Calculations on the cleavage of the Si–O bond by HCl in water for the Si(OSiH$_{3}$)$_{3}$-OH cluster model of SiO$_{2}$ (3 further explicit waters, etchant at 1 mol/L, its parts already together, direct path with no adduct) with PBE0-D3(BJ)/SMD//B3LYP-D4 (remark: this method missed its lab check) yield a maximum Gibbs energy rise from the reactants or any minimum to a later transition state at 25 °C of 88.1 kJ mol⁻¹ and a per-bond log10 TST rate (rate in s⁻¹) for 1 M preassociated etchant at T = 25 °C of -2.6. Calculations on F⁻-induced Ge–H bond scission in the SiGe model cluster Ge(SiH$_{3}$)(OH)$_{2}$–H in water (3 further explicit waters, etchant at 1 mol/L, an alternative to the lowest path found, associative path) with ωB97M-V/SMD//B3LYP-D4 (remark: this method missed its lab check; ωB97M-V's barriers for Ge and SiGe are far above those from measured etch rates) yield a maximum Gibbs energy rise from the reactants or any minimum to a later transition state at 25 °C of 144.0 kJ mol⁻¹. Calculations on the cleavage of the Al-O bond in Al(OH)$_{2}$(H$_{2}$O)-OSi(OH)$_{3}$ (a model cluster for Al silicate) by aqueous HF (3 further explicit waters, etchant at 1 mol/L, a path on which the metal first binds the new group) with ωB97M-V/SMD//B3LYP-D4 (remark: this method missed its lab check; the metal has fewer neighbors than in many solids, so may react far more easily than its film; the metal may hold too few waters; ωB97M-V's barriers on metals are below measured ones; forms with a further bridge, which can be much lower, were left out) yield a maximum Gibbs energy rise from the reactants or any minimum to a later transition state at 25 °C of 41.6 kJ mol⁻¹ and a base-10 logarithm of the per-bond Eyring rate in s⁻¹ at 25 °C and an etchant concentration of 1 mol L⁻¹ of 5.5. With PBE0-D3(BJ)/SMD//B3LYP-D4, we obtain for SiH(SiH$_{3}$)$_{2}$-SiH$_{3}$ + H2O (aqueous Si–Si cleavage assisted by H2NCH2CH2NH2, Si cluster model) (3 further explicit waters, etchant at 1 mol/L, associative path) (remark: this method missed its lab check) a maximum Gibbs energy rise from the reactants or any minimum to a later transition state at 25 °C of 72.6 kJ mol⁻¹ and a base-10 logarithm of the per-bond Eyring rate in s⁻¹ at 25 °C and an etchant concentration of 1 mol L⁻¹ of 0.1.